Computed values

a-SiO₂ at a surface coverage of 4.1 OH/nm², reaction O-H* + O-Ti(OEt)3* → (O)2Ti(OEt)2* + EtOH (later ligand exchange; following O-H* + Ti(OEt)4 → O-Ti(OEt)3* + EtOH; the grafted Ti is bonded to one O of the surface), 1.45 nm² surface cell
functional: HSE06-D3(BJ)//r²SCAN+rVV10 with a CCSD(T) cluster correction
remark: r2SCAN+rVV10 missed its lab check on barriers; may be largely strain; one patch of a glass that a learned potential made
activation barrier: 0.78 eV
reverse barrier (from the adsorbed products): 0.68 eV
overall barrier (largest rise from any state to a later one, desorption included): 1.16 eV